gaseous Nb(tBu)F4⁺, doublet, cation of: (tert-butyl)tetrafluoroniobium | ωB97X-D3(BJ) (remark: the ion is at best metastable) | lowest Hirshfeld spin population (Nα − Nβ) on one F atom: 0.01 | highest F Hirshfeld spin population: 0.04